| formula | symmetry | theory | volume-normalised absorption cross-section of a small spherical particle in water over 400–700 nm [μm²/μm³] | volume-normalised absorption cross-section of a small spherical particle in water over 700–1350 nm [μm²/μm³] |
|---|---|---|---|---|
| NiPtSb4 | P2/m | r2SCAN | 9.1 | 3.5 |
| V3Ru4Ge (vanadium ruthenium germanide) | R-3m, #166 | r2SCAN | 6.9 | 2.3 |
| intermetallic Ta3Fe2 | P4/mmm, #123 | r2SCAN | 12 | 4.6 |
| YZn2Sn2 | Cmcm | r2SCAN | 10 | 3.7 |
| Pd2Pt4In2B (palladium platinum indium boride) | I4/mmm, #139 | r2SCAN | 17 | 3.4 |
| intermetallic BaSrMgSn | F-43m, #216 | r2SCAN | 19 | 6.9 |
| intermetallic Hf6CuSn2 | P-62m, #189 | r2SCAN | 17 | 5.5 |
| intermetallic NbIr3 | Pm-3m, #221 | r2SCAN | 5.5 | 2.9 |
| NbWSeS3 | Pm, #6 | r²SCAN+rVV10 | 3.7 | 3.5 |
| intermetallic PuRhHg | Cmcm, #63 | r2SCAN | 15 | 4.5 |
| intermetallic Ta6W2Mo | C2/m, #12 | r2SCAN | 13 | 5.2 |
| intermetallic Pr3Sn5 | Cmcm, #63 | r2SCAN | 12 | 4.6 |
| intermetallic YVSn | P4/nmm, #129 | r2SCAN | 15 | 5.6 |
| intermetallic ScRhIn2 | Cmcm, #63 | r2SCAN | 13 | 5.7 |
| Ti3CP | Cmcm | r2SCAN | 15 | 4.9 |
| Mg2Pd5Si (magnesium palladium silicide) | Pbam, #55 | r2SCAN | 19 | 3.4 |
| CaNiZnGe2 (calcium nickel zinc germanide) | I-4m2, #119 | r2SCAN | 13 | 11 |
| FeNiP (iron nickel phosphide) | P4/nmm, #129 | r2SCAN | 14 | 3.3 |
| ZrNb2Sb (zirconium niobium antimonide) | Cmcm, #63 | r2SCAN | 13 | 4.6 |
| intermetallic Y2Ni3Al9 | Cmcm, #63 | r2SCAN | 9.4 | 3.2 |
| intermetallic Ca2In8Ga | P4/mmm, #123 | r2SCAN | 10 | 2.1 |
| SnBi2As3 | I4/mmm | r²SCAN+rVV10 | 3.9 | 1.1 |
| Sc4Ni2CuAg | R-3m | r2SCAN | 22 | 11 |
| intermetallic TiMnPd2 | I4/mmm, #139 | r2SCAN | 12 | 4.8 |